DFT results

Crystal & Symmetry & Case & Theory & Remark & Result \\
\hline
amorphous Al2O3 with 7.2 OH per nm² & - & reaction O-H* + Mo(PhEt)2 → O-Mo(PhEt)(PhEt·H)* (Mo(PhEt)2 = bis(ethylbenzene)molybdenum) at a full inhibitor layer of butylphosphonic acid (bound by BuPO3H2 + OH* → PC4H10O3* + H2O; 5.4 per nm²), less one molecule per cell,, 1.11 nm² cell & HSE06-D3(BJ)//r2SCAN+rVV10 & not checked against measurements; crowded by its periodic images; from a constrained structure, not a true saddle; one patch of a glass that a learned potential made; the reference layer relaxed to a lower form; the slab has a lower form & reaction barrier from the adsorbed state 8.95 eV \\
amorphous In-Ga-Zn-O (In:Ga:Zn = 3:2:1) & - & Zn atom (bonded to 4 O; 3.89 Å from the defect) at an O vacancy holding one H (charge +1; as H on metal; the missing O was bonded to 2 In and 1 Zn; nearest metals In at 1.9 Å, Zn at 2.3 Å, In at 2.6 Å, Ga at 2.9 Å and Ga at 3.3 Å) & LAK on r2SCAN geometries & such values missed their lab check; a learned potential made the glass; includes a lasting rearrangement of the glass & zinc-67 quadrupolar coupling C_Q 23.9 MHz \\
Ga1 N1 & P6$_{3}$mc & Mg substituting for Ga at a mixed (a+c) threading dislocation, b = 1/3⟨11-23⟩, line direction [0001], slip plane (1$\bar{1}$00), lowest-energy core found, one defect every 10.4 Å along the line & dielectric-dependent r2SCAN hybrid on r2SCAN geometries & the same calculation in r2SCAN missed its lab check in Si; may not be converged with the cell's size; an atom probe ranks the edge and mixed cores the other way & E$_{b}$ to the dislocation (q = -1, E$_{b}$ > 0 attractive) 1.02 eV \\
1L-WSe$_{2}$ & - & recoil ejection of Se from the surface, kick 25° from the outward normal at a random open azimuth to the Se atom, which has 3 Se-W bonds to the surface and is outermost, 1.51 nm² cell at 0 K & HSE06 on r2SCAN geometries & not checked against measurements & unrelaxed removal energy of neutral Se (all atoms fixed) 5.90 eV \\